DFT results

We ran r²SCAN on BaCe<sub>2</sub>VN<sub>5</sub> in Immm and found that its magnetization M is 0.00 μB/atom.

When InAlPoTe<sub>4</sub> in I-4 is calculated with HSE06 with spin-orbit coupling, the calculated band gap E<sub>g</sub> is 1.54 eV.

We ran r2SCAN+rVV10 on MgCr<sub>2</sub>Te<sub>4</sub> in Fd-3m and found that its magnetization M is 0.86 μB/atom.

We ran GGA-PBE on LiCaP in Pnma and found that its density ρ is 2.26 g/cm^3, its energy relative to competing phases is -80 meV/atom and its cohesive energy is 3.39 eV/atom.